r2SCAN+rVV10 predicts that thiophene adsorbed on amorphous SiO2 with 4.1 F per nm² (molecular adsorbate, areal density 0.69 nm⁻²) (remark: not checked against measurements; one small patch, and a learned potential made the glass; the surface is metastable, as it has a lower form) has an E_ads (negative for stable adsorption) of -0.50 eV.